First-principles data

compound & symmetry & system & method & remark & formation enthalpy [eV] \\
\hline
Mg₃Ir₂RhSn₃ & P-62m & neutral antisite rhodium on the iridium sublattice, 27-atom cell, from the pure elements & rev-vdW-DF2 & doubtful: it includes the strain energy of another functional's geometry & -0.28 \\
ZrTi₃C₂ & P-3m1 & neutral zirconium vacancy defect, 36-atom cell, from the pure elements & SevenNet-l3i5 (machine-learned potential) & - & 3.59 \\
Zr₂VNi₃ & R-3m & neutral zirconium vacancy defect, 24-atom cell, from the pure elements & MS1 & doubtful: it includes the strain energy of another functional's geometry & 1.43 \\
Hf₂V₃Rh & R-3m & neutral antisite rhodium on the vanadium sublattice, 24-atom cell, from the pure elements & r²SCAN & - & -1.08 \\
W₂S₃Te & P2/m & neutral sulfur vacancy defect (site 2 of 3), 24-atom cell, from the pure elements & HSE06+D3(BJ) & doubtful: it includes the strain energy of another functional's geometry & 4.38 \\
CuAl₇ & P1 & neutral aluminum vacancy defect (next to 8 Al and 4 Cu), 32-atom cell, Al-rich & r²SCAN & - & 0.63 \\
Ti₃Ru₂Au & P4/mmm & neutral gold vacancy defect, 24-atom cell, from the pure elements & MACE-MPA-0 (machine-learned potential) & - & 1.79 \\
TaNb₇N₅ & Amm2 & neutral niobium vacancy defect (site 4 of 4), 26-atom cell, from the pure elements & r2SCAN+SOC & doubtful: it includes the strain energy of another functional's geometry & 2.26 \\